Relaxed structures from a DFT study of SiMe4 adsorbed on fluorinated bixbyite Y2O3(111), with 3.1 bridging F per nm²

They can include metastable forms and reference structures, such as a clean host or a free molecule. Learned potentials proposed many of the starting structures, and made any amorphous part.

A slab (C4F12H12O66SiY48), relaxed in r2SCAN+rVV10 with the first 43 atoms held:
143
Lattice="14.9658 0 0 -7.4829 12.9608 0 0 0 30" pbc="T T F"
F 4.047 0.017 5.001
F 12.923 3.493 5
F 5.474 9.456 5.006
F 0.049 6.609 5.212
F -1.782 9.61 5.212
F 1.732 9.696 5.212
O 3.622 6.319 5.573
O -3.82 6.661 5.574
O 0.197 12.935 5.573
O 10.936 0.109 5.799
O 9.258 3.16 5.781
O 2.113 3.43 5.799
O 5.593 3.358 5.781
O 7.597 6.435 5.781
O 9.4 9.412 5.8
Y -1.974 5.538 6.064
Y 3.67 8.479 6.064
Y -1.698 11.896 6.064
Y 3.773 2.04 6.223
Y 7.346 2.067 6.154
Y 11.31 2.242 6.223
Y 9.499 5.325 6.154
Y 5.602 5.561 6.154
Y 7.366 8.671 6.223
Y 0 8.637 6.348
Y 1.764 5.469 6.401
Y -3.626 8.694 6.401
Y 1.86 11.75 6.401
Y 0.272 2.369 6.498
Y -5.563 11.536 6.499
Y 5.291 12.004 6.497
O 1.866 0.789 6.745
O 13.347 1.215 6.743
O 7.237 10.947 6.746
O 5.519 0.789 7.097
O 11.52 4.381 7.097
O -0.263 4.499 7.071
O 5.409 7.783 7.095
O 3.713 10.479 7.072
O -3.451 10.934 7.072
O -1.658 7.551 7.281
O 1.77 7.746 7.28
O -0.112 10.617 7.281
O 7.578 2.32 8.296
O 5.697 5.232 8.296
O 9.164 5.402 8.295
O 11.044 1.951 8.457
O 3.65 2.416 8.46
O 7.752 8.586 8.457
O 2.032 5.144 8.615
O -4.04 8.624 8.617
O 2.008 12.149 8.614
O 0.25 2.142 8.72
O -5.746 11.665 8.723
O 5.497 12.103 8.721
Y 2.117 0.929 9.1
Y 13.097 1.364 9.098
Y 7.232 10.659 9.098
Y 5.636 1.329 9.188
Y 10.992 4.215 9.187
Y 5.815 7.412 9.187
Y 0.002 4.319 9.299
Y 7.48 4.319 9.345
Y -3.737 10.79 9.31
Y 3.733 10.803 9.306
Y 9.151 1.233 9.442
Y 3.972 4.416 9.448
Y 9.322 7.307 9.443
Y 1.871 7.267 9.502
Y -2.124 7.706 9.511
Y 0.257 10.947 9.506
O -0.256 6.49 9.88
O 1.984 9.49 9.871
O -1.723 9.93 9.879
O 4.029 0.004 10.001
O 12.941 3.483 9.996
O 5.474 9.468 9.993
O 7.22 0.064 10.162
O 11.304 6.217 10.167
O 3.925 6.672 10.162
O 5.79 3.219 10.37
O 9.277 3.407 10.367
O 7.371 6.331 10.368
O 13.194 0.884 11.332
O 1.651 1.092 11.332
O 7.603 10.985 11.329
O 9.576 0.868 11.522
O 0.273 4.151 11.53
O 3.444 4.237 11.536
O 9.427 7.854 11.519
O 3.734 11.121 11.55
O -4.005 10.63 11.556
O 1.625 7.404 11.833
O 0.271 10.678 11.848
O -1.879 7.85 11.855
Y -0.272 6.266 12.099
Y 2.191 9.565 12.108
Y -1.882 10.072 12.113
Y -1.756 3.167 12.203
Y 5.62 9.86 12.199
Y -3.863 12.894 12.208
Y 7.483 12.958 12.259
Y 3.655 6.374 12.395
Y -3.792 6.601 12.406
Y 0.137 12.952 12.396
Y 9.369 3.077 12.517
Y 5.457 3.306 12.52
Y 7.615 6.576 12.517
Y 11.305 0.169 12.557
Y 1.964 3.086 12.554
Y 9.171 9.698 12.557
O -2.106 5.212 12.812
O 4.045 8.51 12.776
O -1.906 12.203 12.802
O 7.372 2.208 12.881
O 9.37 5.281 12.878
O 5.7 5.471 12.886
O 3.804 1.959 13.067
O 11.363 2.326 13.059
O 7.271 8.678 13.058
F -0.053 2.034 13.403
F 5.747 11.901 13.404
F -5.697 11.985 13.402
F 2.013 5.156 13.619
F -4.175 8.526 13.688
F 1.992 12.277 13.687
H 1.41 8.415 14.284
H -1.549 8.734 14.331
H 1.578 10.197 14.624
H -1.363 10.506 14.684
C 1.52 9.189 15.056
C -1.463 9.5 15.114
H 2.466 8.989 15.562
H -2.411 9.474 15.654
H -0.233 6.636 16.07
Si 0.024 9.107 16.189
C -0.143 7.376 16.871
H 0.302 11.373 17.147
H 0.726 7.1 17.472
H -1.029 7.281 17.503
C 0.186 10.367 17.555
H 1.057 10.16 18.181
H -0.695 10.367 18.2

A slab (C4F12H12O66SiY48), relaxed in r2SCAN+rVV10 with the first 43 atoms held:
143
Lattice="14.9658 0 0 -7.4829 12.9608 0 0 0 30" pbc="T T F"
F 4.047 0.017 5.001
F 12.923 3.493 5
F 5.474 9.456 5.006
F 0.049 6.609 5.212
F -1.782 9.61 5.212
F 1.732 9.696 5.212
O 3.622 6.319 5.573
O -3.82 6.661 5.574
O 0.197 12.935 5.573
O 10.936 0.109 5.799
O 9.258 3.16 5.781
O 2.113 3.43 5.799
O 5.593 3.358 5.781
O 7.597 6.435 5.781
O 9.4 9.412 5.8
Y -1.974 5.538 6.064
Y 3.67 8.479 6.064
Y -1.698 11.896 6.064
Y 3.773 2.04 6.223
Y 7.346 2.067 6.154
Y 11.31 2.242 6.223
Y 9.499 5.325 6.154
Y 5.602 5.561 6.154
Y 7.366 8.671 6.223
Y 0 8.637 6.348
Y 1.764 5.469 6.401
Y -3.626 8.694 6.401
Y 1.86 11.75 6.401
Y 0.272 2.369 6.498
Y -5.563 11.536 6.499
Y 5.291 12.004 6.497
O 1.866 0.789 6.745
O 13.347 1.215 6.743
O 7.237 10.947 6.746
O 5.519 0.789 7.097
O 11.52 4.381 7.097
O -0.263 4.499 7.071
O 5.409 7.783 7.095
O 3.713 10.479 7.072
O -3.451 10.934 7.072
O -1.658 7.551 7.281
O 1.77 7.746 7.28
O -0.112 10.617 7.281
O 7.584 2.314 8.297
O 5.704 5.232 8.295
O 9.165 5.4 8.296
O 11.046 1.949 8.46
O 3.652 2.417 8.457
O 7.752 8.585 8.457
O 2.032 5.146 8.617
O -4.045 8.623 8.614
O 2.008 12.145 8.616
O 0.251 2.147 8.722
O -5.75 11.666 8.722
O 5.499 12.101 8.72
Y 2.117 0.93 9.098
Y 13.1 1.364 9.098
Y 7.233 10.657 9.099
Y 5.638 1.327 9.188
Y 10.994 4.213 9.188
Y 5.817 7.408 9.186
Y 0.005 4.325 9.309
Y 7.484 4.315 9.345
Y -3.741 10.79 9.306
Y 3.738 10.799 9.3
Y 9.153 1.228 9.449
Y 3.975 4.416 9.442
Y 9.321 7.305 9.443
Y 1.87 7.264 9.511
Y -2.128 7.706 9.506
Y 0.251 10.943 9.503
O -0.258 6.499 9.877
O 1.986 9.49 9.881
O -1.731 9.93 9.873
O 4.027 0.003 9.993
O 12.946 3.482 10.001
O 5.476 9.461 9.997
O 7.222 0.059 10.163
O 11.298 6.217 10.162
O 3.927 6.677 10.166
O 5.796 3.215 10.368
O 9.282 3.401 10.37
O 7.375 6.328 10.367
O 13.192 0.879 11.331
O 1.649 1.088 11.328
O 7.601 10.981 11.332
O 9.572 0.86 11.536
O 3.449 4.233 11.518
O 9.425 7.855 11.524
O -4.019 10.632 11.548
O 3.748 11.117 11.531
O 0.277 4.173 11.556
O -1.9 7.851 11.846
O 0.255 10.661 11.834
O 1.623 7.403 11.853
Y -0.302 6.29 12.111
Y 2.189 9.587 12.099
Y -1.902 10.071 12.11
Y -1.754 3.164 12.207
Y 5.616 9.852 12.204
Y -3.869 12.895 12.199
Y 7.483 12.958 12.259
Y 3.662 6.372 12.405
Y -3.802 6.601 12.396
Y 0.133 12.934 12.395
Y 9.372 3.07 12.521
Y 5.462 3.303 12.517
Y 7.615 6.572 12.517
Y 11.309 0.154 12.554
Y 1.98 3.089 12.557
Y 9.165 9.704 12.557
O -2.134 5.205 12.801
O 4.02 8.527 12.813
O -1.913 12.204 12.776
O 7.375 2.197 12.886
O 9.367 5.277 12.882
O 5.706 5.471 12.878
O 3.814 1.954 13.058
O 11.364 2.311 13.067
O 7.269 8.674 13.061
F -0.05 2.031 13.402
F 5.746 11.894 13.403
F -5.7 11.984 13.404
F 2.008 12.123 13.62
F 2.191 5.075 13.69
F -4.13 8.557 13.678
H 0.719 7.239 14.298
H -0.486 10.001 14.253
H -0.919 6.566 14.703
H -2.093 9.247 14.658
C 0.024 6.96 15.103
C -1.178 9.709 15.055
H 0.514 6.147 15.642
H -1.465 10.631 15.563
H 1.967 9.457 15.847
Si -0.296 8.476 16.163
C 1.339 9.2 16.705
H -2.329 7.626 17.294
H 1.903 8.495 17.32
H 1.198 10.113 17.288
C -1.372 8.037 17.622
H -1.581 8.915 18.236
H -0.891 7.293 18.26

A slab (C4F12H12O66SiY48), relaxed in r2SCAN+rVV10 with the first 43 atoms held:
143
Lattice="14.9658 0 0 -7.4829 12.9608 0 0 0 30" pbc="T T F"
F 4.047 0.017 5.001
F 12.923 3.493 5
F 5.474 9.456 5.006
F 0.049 6.609 5.212
F -1.782 9.61 5.212
F 1.732 9.696 5.212
O 3.622 6.319 5.573
O -3.82 6.661 5.574
O 0.197 12.935 5.573
O 10.936 0.109 5.799
O 9.258 3.16 5.781
O 2.113 3.43 5.799
O 5.593 3.358 5.781
O 7.597 6.435 5.781
O 9.4 9.412 5.8
Y -1.974 5.538 6.064
Y 3.67 8.479 6.064
Y -1.698 11.896 6.064
Y 3.773 2.04 6.223
Y 7.346 2.067 6.154
Y 11.31 2.242 6.223
Y 9.499 5.325 6.154
Y 5.602 5.561 6.154
Y 7.366 8.671 6.223
Y 0 8.637 6.348
Y 1.764 5.469 6.401
Y -3.626 8.694 6.401
Y 1.86 11.75 6.401
Y 0.272 2.369 6.498
Y -5.563 11.536 6.499
Y 5.291 12.004 6.497
O 1.866 0.789 6.745
O 13.347 1.215 6.743
O 7.237 10.947 6.746
O 5.519 0.789 7.097
O 11.52 4.381 7.097
O -0.263 4.499 7.071
O 5.409 7.783 7.095
O 3.713 10.479 7.072
O -3.451 10.934 7.072
O -1.658 7.551 7.281
O 1.77 7.746 7.28
O -0.112 10.617 7.281
O 7.581 2.319 8.296
O 5.699 5.234 8.297
O 9.162 5.402 8.296
O 11.044 1.948 8.459
O 3.65 2.418 8.459
O 7.751 8.585 8.458
O 2.033 5.148 8.616
O -4.045 8.622 8.616
O 2.008 12.146 8.616
O 0.251 2.143 8.721
O -5.747 11.666 8.722
O 5.498 12.102 8.721
Y 2.118 0.929 9.099
Y 13.098 1.364 9.099
Y 7.233 10.658 9.098
Y 5.636 1.332 9.187
Y 10.991 4.212 9.187
Y 5.816 7.411 9.187
Y 0.005 4.32 9.303
Y 7.481 4.318 9.345
Y -3.736 10.79 9.308
Y 3.735 10.801 9.305
Y 9.15 1.23 9.447
Y 3.972 4.418 9.446
Y 9.321 7.305 9.447
Y 1.869 7.271 9.508
Y -2.129 7.703 9.505
Y 0.25 10.945 9.508
O -0.251 6.492 9.877
O 1.988 9.491 9.886
O -1.73 9.927 9.877
O 4.03 0.006 9.999
O 12.943 3.483 9.999
O 5.477 9.465 9.996
O 7.217 0.066 10.163
O 11.295 6.212 10.163
O 3.922 6.678 10.166
O 5.792 3.22 10.369
O 9.277 3.403 10.37
O 7.372 6.331 10.37
O 13.194 0.881 11.332
O 1.651 1.09 11.331
O 7.606 10.982 11.331
O 9.572 0.863 11.531
O 0.276 4.161 11.54
O 3.445 4.237 11.529
O 9.43 7.853 11.531
O -4.013 10.635 11.546
O 3.744 11.12 11.542
O -1.896 7.833 11.812
O 0.259 10.676 11.823
O 1.613 7.419 11.864
Y -0.287 6.277 12.097
Y 2.184 9.591 12.115
Y -1.898 10.052 12.12
Y -1.755 3.166 12.207
Y 5.621 9.856 12.202
Y -3.859 12.89 12.205
Y -7.482 12.958 12.259
Y 3.655 6.376 12.398
Y -3.789 6.6 12.396
Y 0.129 12.937 12.393
Y 9.368 3.073 12.519
Y 5.46 3.307 12.519
Y 7.616 6.575 12.52
Y 11.308 0.162 12.554
Y 1.971 3.083 12.553
Y 9.175 9.705 12.556
O -2.112 5.21 12.814
O 4.035 8.518 12.789
O -1.91 12.182 12.809
O 7.37 2.2 12.882
O 9.369 5.279 12.882
O 5.7 5.475 12.883
O 3.812 1.957 13.06
O 11.362 2.319 13.062
O 7.276 8.679 13.063
F -0.051 2.032 13.401
F 5.748 11.898 13.403
F -5.695 11.986 13.403
F 2.084 5.124 13.647
F -4.079 8.586 13.649
F 1.998 12.182 13.643
H -0.4 8.799 13.78
C -0.801 9.199 14.721
H -0.833 10.293 14.659
H 2.545 8.752 14.814
H -1.813 8.809 14.861
H 0.864 6.363 15.248
H 2.027 10.381 15.322
C 2.075 9.328 15.622
C 0.402 6.799 16.14
Si 0.386 8.666 16.085
H -0.609 6.392 16.235
H 2.773 9.264 16.46
H 0.982 6.434 16.991
C -0.189 9.385 17.708
H -0.213 10.476 17.671
H -1.194 9.038 17.96
H 0.477 9.095 18.524

A slab (C4F12H12O66SiY48), relaxed in r2SCAN+rVV10 with the first 43 atoms held:
143
Lattice="14.9658 0 0 -7.4829 12.9608 0 0 0 30" pbc="T T F"
F 4.047 0.017 5.001
F 12.923 3.493 5
F 5.474 9.456 5.006
F 0.049 6.609 5.212
F -1.782 9.61 5.212
F 1.732 9.696 5.212
O 3.622 6.319 5.573
O -3.82 6.661 5.574
O 0.197 12.935 5.573
O 10.936 0.109 5.799
O 9.258 3.16 5.781
O 2.113 3.43 5.799
O 5.593 3.358 5.781
O 7.597 6.435 5.781
O 9.4 9.412 5.8
Y -1.974 5.538 6.064
Y 3.67 8.479 6.064
Y -1.698 11.896 6.064
Y 3.773 2.04 6.223
Y 7.346 2.067 6.154
Y 11.31 2.242 6.223
Y 9.499 5.325 6.154
Y 5.602 5.561 6.154
Y 7.366 8.671 6.223
Y 0 8.637 6.348
Y 1.764 5.469 6.401
Y -3.626 8.694 6.401
Y 1.86 11.75 6.401
Y 0.272 2.369 6.498
Y -5.563 11.536 6.499
Y 5.291 12.004 6.497
O 1.866 0.789 6.745
O 13.347 1.215 6.743
O 7.237 10.947 6.746
O 5.519 0.789 7.097
O 11.52 4.381 7.097
O -0.263 4.499 7.071
O 5.409 7.783 7.095
O 3.713 10.479 7.072
O -3.451 10.934 7.072
O -1.658 7.551 7.281
O 1.77 7.746 7.28
O -0.112 10.617 7.281
O 7.582 2.318 8.296
O 5.706 5.233 8.295
O 9.167 5.406 8.297
O 11.045 1.95 8.458
O 3.653 2.416 8.457
O 7.753 8.588 8.459
O 2.035 5.142 8.613
O -4.042 8.624 8.615
O 2.007 12.143 8.618
O 0.252 2.143 8.721
O -5.75 11.668 8.721
O 5.494 12.1 8.722
Y 2.119 0.931 9.099
Y 13.099 1.363 9.097
Y 7.231 10.659 9.099
Y 5.64 1.328 9.187
Y 10.996 4.214 9.188
Y 5.818 7.411 9.186
Y 0.008 4.321 9.306
Y 7.485 4.319 9.345
Y -3.741 10.795 9.3
Y 3.731 10.798 9.309
Y 9.152 1.229 9.443
Y 3.978 4.414 9.44
Y 9.323 7.309 9.448
Y 1.871 7.259 9.506
Y -2.124 7.703 9.501
Y 0.255 10.943 9.511
O -0.255 6.494 9.87
O 1.98 9.482 9.879
O -1.732 9.932 9.88
O 4.032 0.007 9.997
O 12.948 3.482 9.994
O 5.474 9.465 10
O 7.218 0.057 10.168
O 11.3 6.221 10.162
O 3.931 6.671 10.16
O 5.797 3.218 10.366
O 9.282 3.407 10.369
O 7.377 6.333 10.369
O 13.197 0.879 11.328
O 1.654 1.087 11.332
O 7.605 10.981 11.332
O 9.574 0.865 11.52
O 3.449 4.228 11.519
O 9.432 7.856 11.535
O -4.022 10.644 11.531
O 0.284 4.164 11.552
O 3.727 11.108 11.556
O 1.631 7.38 11.849
O -1.883 7.848 11.833
O 0.257 10.656 11.857
Y -0.298 6.279 12.106
Y 2.183 9.549 12.113
Y -1.917 10.059 12.099
Y -1.752 3.16 12.2
Y 5.618 9.855 12.207
Y -3.86 12.893 12.204
Y 7.483 12.958 12.259
Y 3.67 6.36 12.395
Y -3.79 6.605 12.395
Y 0.132 12.939 12.407
Y 9.373 3.074 12.518
Y 5.466 3.302 12.516
Y 7.619 6.577 12.519
Y 11.299 0.164 12.558
Y 1.981 3.081 12.557
Y 9.175 9.712 12.554
O -2.135 5.199 12.777
O 4.042 8.503 12.8
O -1.913 12.175 12.812
O 7.374 2.2 12.879
O 9.373 5.284 12.885
O 5.713 5.467 12.879
O 3.819 1.952 13.059
O 11.365 2.32 13.059
O 7.279 8.682 13.067
F -0.047 2.029 13.404
F 5.747 11.897 13.402
F -5.694 11.985 13.403
F -4.028 8.632 13.621
F 2.178 5.083 13.696
F 1.991 12.305 13.687
H -0.838 7.553 14.3
H 0.899 9.924 14.388
H 0.602 6.472 14.578
H 2.369 8.894 14.667
C -0.222 7.029 15.043
C 1.548 9.451 15.138
H -0.874 6.307 15.538
H 1.999 10.274 15.695
Si 0.524 8.299 16.21
H -1.491 9.75 16.311
H 2.399 6.865 16.954
C -0.841 9.263 17.043
C 1.617 7.441 17.454
H -1.468 8.613 17.655
H -0.437 10.043 17.692
H 1.042 6.75 18.075
H 2.103 8.158 18.119
